Simulation summary

formula & case & theory & remark & result \\
\hline
gallium-doped Hf₀.₅Zr₀.₅O₂ in the polar Pca2_1 phase, Ga on 6.25% of cation sites with compensating V_O on 1.56% of O sites & (001)-oriented film at +1% epitaxial strain, biaxial, one Hf₁₅Zr₁₅Ga₂O₆₃ special quasirandom structure, uniform switching through the t-phase & DFT (LDA) & not checked against measurements; the tetragonal structure is distorted & ferroelectric switching barrier 43.7 meV per formula unit; relative energy of the reversed state (initial state = 0, dopants not redistributed) 33.9 meV per formula unit; half the switched polarization along c 45.2 μC cm⁻² \\
Y-substituted wurtzite AlN (16.7% cation-site substitution) & biaxially strained (-3%) (0001) film, single Al₄₀Y₈N₄₈ SQS, coherent polarization reversal through the layered hexagonal phase & DFT-r2SCAN & not checked against measurements & ferroelectric switching barrier 564.4 meV per formula unit; relative energy of the reversed state (initial state = 0, dopants not redistributed) 7.9 meV per formula unit \\
Sc,Nb-codoped polar orthorhombic HfO₂ (Pca2₁) with 3.12% Sc and 3.12% Nb on the cation sites & zero external stress, one special quasi-random Hf₃₀ScNbO₆₄ cell, domain-wall-free switching with interchange of the spacer and polar layers & DFT-r2SCAN & not checked against measurements; another path to the same state is lower & ferroelectric switching barrier 59.1 meV per formula unit \\
Pca2_1 HfO₂:(Y,Gd) with 3.12% Y and 3.12% Gd on the cation sublattice and 1.56% charge-compensating V_O on the O sublattice & zero stress, one Hf₃₀YGdO₆₃ SQS supercell, coherent switching, oxygen moving across the cation planes, Pbcm pathway & DFT-PBEsol & not checked against measurements & ferroelectric switching barrier 162.2 meV per formula unit; relative energy of the reversed state (initial state = 0, dopants not redistributed) 2.9 meV per formula unit; half the switched polarization along c 67.0 μC cm⁻² \\
wurtzite ZnO with Be on 4.17% of the cation sites & stress-free, one quasi-random Zn46Be2O48 cell, uniform polarization reversal through the layered hexagonal structure & r2SCAN+rVV10 & not checked against measurements & ferroelectric switching barrier 128.1 meV per formula unit; relative energy of the reversed state (initial state = 0, dopants not redistributed) 0.0 meV per formula unit; half the switched polarization along c 86.9 μC cm⁻² \\
Pca2_1 HfO₂:(La,Gd) with 6.25% La and 6.25% Gd on the cation sublattice and 3.12% charge-compensating V_O on the O sublattice & zero external stress, one special quasi-random Hf₂₈La₂Gd₂O₆₂ cell, domain-wall-free switching with interchange of the spacer and polar layers & DFT-PBEsol & not checked against measurements; includes an atom's hop to another site & ferroelectric switching barrier 57.7 meV per formula unit; relative energy of the reversed state (initial state = 0, dopants not redistributed) 38.8 meV per formula unit; half the switched polarization along c 43.6 μC cm⁻² \\
Gd-substituted wurtzite AlN (33.3% cation-site substitution) & biaxially strained (-1%) (0001) film, single Al₃₂Gd₁₆N₄₈ SQS, coherent polarization reversal through the layered hexagonal phase & DFT (LDA) & not checked against measurements & ferroelectric switching barrier 411.1 meV per formula unit; relative energy of the reversed state (initial state = 0, dopants not redistributed) 3.1 meV per formula unit \\
strontium-doped ZrO₂ in the polar Pca2_1 phase, Sr on 3.12% of cation sites with compensating V_O on 1.56% of O sites & (001)-oriented film at 0% epitaxial strain, biaxial, one Zr₃₁SrO₆₃ special quasirandom structure, uniform switching through the t-phase & DFT (LDA) & not checked against measurements & ferroelectric switching barrier 35.1 meV per formula unit; relative energy of the reversed state (initial state = 0, dopants not redistributed) 23.5 meV per formula unit; half the switched polarization along c 50.5 μC cm⁻² \\
polar Pca2₁ phase of Hf₀.₅Zr₀.₅O₂ with 6.25 cat.% Ce & (001) film, 0% biaxial strain, one Hf₁₅Zr₁₅Ce₂O₆₄ SQS, lowest-barrier unconstrained switching path found, 32 f.u. & r2SCAN+rVV10 & not checked against measurements & ferroelectric switching barrier 38.8 meV per formula unit \\
Y,Nb-codoped polar orthorhombic ZrO₂ (Pca2₁) with 6.25% Y and 6.25% Nb on the cation sites & ε = -2% (biaxial), (001) film, Zr₂₈Y₂Nb₂O₆₄ SQS supercell, uniform P reversal, spacer and polar layers trading places & DFT-r2SCAN & not checked against measurements & ferroelectric switching barrier 37.4 meV per formula unit; relative energy of the reversed state (initial state = 0, dopants not redistributed) -1.5 meV per formula unit; half the switched polarization along c 58.6 μC cm⁻² \\
yttrium-doped Hf₀.₅Zr₀.₅O₂ in the polar Pca2_1 phase, Y on 6.25% of cation sites with compensating V_O on 1.56% of O sites & (111) film, +1% biaxial strain, Hf₁₅Zr₁₅Y₂O₆₃ SQS cell, homogeneous polarization switching via Pbcm with O crossing the cation planes & DFT-PBEsol & not checked against measurements & ferroelectric switching barrier 154.8 meV per formula unit; relative energy of the reversed state (initial state = 0, dopants not redistributed) 0.0 meV per formula unit; half the switched polarization along c 67.6 μC cm⁻² \\
scandium-doped ZrO₂ in the polar Pca2_1 phase, Sc on 6.25% of cation sites with compensating V_O on 1.56% of O sites & ε = -1% (biaxial), (111) film, Zr₃₀Sc₂O₆₃ SQS supercell, uniform P reversal, spacer and polar layers trading places & HSE06 on r2SCAN+rVV10 geometries & not checked against measurements & ferroelectric switching barrier 36.7 meV per formula unit \\
wurtzite-phase AlN & stress-free, lowest unconstrained path found for polarization reversal in 48 formula units & DFT-r2SCAN & not checked against measurements & ferroelectric switching barrier 91.4 meV per formula unit \\
wurtzite GaN with La on 8.33% of the cation sites & (0001) film at 0% biaxial strain, one quasi-random Ga44La4N48 cell, uniform polarization reversal through the layered hexagonal structure & DFT-r2SCAN & not checked against measurements & ferroelectric switching barrier 492.7 meV per formula unit; relative energy of the reversed state (initial state = 0, dopants not redistributed) 1.2 meV per formula unit; half the switched polarization along c 125.8 μC cm⁻² \\
polar orthorhombic (Pca21) Hf0.5Zr0.5O2 & (111) film at +1% biaxial strain, one quasi-random Hf16Zr16O64 cell, uniform polarization reversal through the tetragonal structure & DFT (LDA) & not checked against measurements & ferroelectric switching barrier 53.4 meV per formula unit; half the switched polarization along c 54.4 μC cm⁻² \\
wurtzite GaN with 18.8% Be on the cation sublattice compensated by V_N on 6.25% of N sites & fully relaxed, one Ga₃₉Be₉N₄₅ SQS, uniform switching through the layered hexagonal (P6_3/mmc) structure & DFT-PBEsol & not checked against measurements & ferroelectric switching barrier 386.6 meV per formula unit; relative energy of the reversed state (initial state = 0, dopants not redistributed) 25.3 meV per formula unit; half the switched polarization along c 125.4 μC cm⁻² \\